When the reaction F* + Hf(MeCp)2Me(OMe) → Me* + Hf(MeCp)2F(OMe) (Hf(MeCp)2Me(OMe) = methoxo(methyl)bis(methylcyclopentadienyl)hafnium) on F-terminated amorphous SiO2 (4.1 F nm⁻²) (1.45 nm² surface unit cell) is calculated with r2SCAN+rVV10 (remark: one patch of a glass that a learned potential made; the slab has a lower form), the Hf–F separation at the saddle point for the bond that forms is 3.08 angstrom, the C–Si separation at the saddle point for the bond that forms is 2.25 angstrom, the F–Si separation at the saddle point for the bond that breaks is 1.62 angstrom and the lower bound on the saddle-point imaginary frequency is 126 cm⁻¹.
We ran r2SCAN+rVV10 on the reaction F* + Hf(NMe2)4 → NMe2* + HfF(NMe2)3 (Hf(NMe2)4 = tetrakis(dimethylamido)hafnium) on amorphous HfO2 with 6.7 F per nm² (1.19 nm² cell) (remark: crowded by its periodic images; one patch of a glass that a learned potential made; the slab has a lower form) and found that its Hf–F separation at the saddle point for the bond that forms is 2.08 angstrom, its N–Hf separation at the saddle point for the bond that forms is 2.12 angstrom, its Hf–N separation at the saddle point for the bond that breaks is 3.01 angstrom and its lower bound on the saddle-point imaginary frequency is 61 cm⁻¹.